Simulation summary

Si0.5Ge0.5(100)-(2×1), with one H on each dimer atom, N atom (bonded to H, and to Si of the surface) of intact adsorbed NH, coverage 0.82 per nm² by r2SCAN+rVV10 (remark: one random arrangement of the alloy; at best metastable, as a reacted form is lower; a bond of the surface opens) -> bond length d(N-H) 1.01 Å, distance from adsorbate N to the bonded surface Si atom 1.61 Å, vertical position with respect to the top non-H surface atom prior to adsorption 1.5 Å